Simulation summary

We ran r2SCAN+SOC on As1 Ti1 Zr1 (I4/mmm, tetragonal) (at 15 GPa) and found that its average DOS within approximately ±0.2 eV of the Fermi level is 0.445 states/eV per atom.
We ran HSE12s on Si1 Zn3 (P6$_{3}$/mmc, hexagonal) and found that its average DOS within approximately ±0.2 eV of the Fermi level is 0.334 states/eV per atom.
We ran PBEsol on Ti3WAl2 (P-3m1) and found that its average DOS within approximately ±0.2 eV of the Fermi level is 0.417 states/eV per atom, its Voigt–Reuss–Hill shear modulus is 76.67 GPa, its Young's modulus E in the Hill approximation is 197.0 GPa, its second-order elastic constant C$_{11}$ is 278.5 GPa, its second-order elastic constant C$_{12}$ is 112.1 GPa and its second-order elastic constant C$_{13}$ is 75.53 GPa.
We ran WC on Au1 Ti1 Zn2 (P4/mmm, tetragonal) and found that its average DOS within approximately ±0.2 eV of the Fermi level is 0.931 states/eV per atom and its average Fermi velocity is 3.642 10⁵ m/s.
We ran PBEsol on Ga2 Ge1 Te4 (C2/m, monoclinic) and found that its average DOS within approximately ±0.2 eV of the Fermi level is 0.294 states/eV per atom.
We ran HSE06 on MgPt2In (P4/mmm) and found that its average DOS within approximately ±0.2 eV of the Fermi level is 0.224 states/eV per atom, its second-order elastic constant C$_{11}$ is 158.2 GPa, its second-order elastic constant C$_{12}$ is 163.3 GPa, its second-order elastic constant C$_{13}$ is 98.65 GPa, its second-order elastic constant C$_{33}$ is 272.4 GPa and its second-order elastic constant C$_{44}$ is 69.16 GPa.
When Cu3 Ru1 (Pmmm, orthorhombic) is calculated with optB86b-vdW, the average DOS within approximately ±0.2 eV of the Fermi level is 0.734 states/eV per atom and the average Fermi velocity is 3.970 10⁵ m/s.
When Al2 Ni1 Pt1 (Fm-3m, cubic) is calculated with r2SCAN, the average DOS within approximately ±0.2 eV of the Fermi level is 0.372 states/eV per atom, the average Fermi velocity is 8.260 10⁵ m/s, the Drude ħω_p (rms average over x, y and z) is 7.415 eV and the orientationally averaged ρλ figure of merit is 7.909 10⁻¹⁶ Ω m².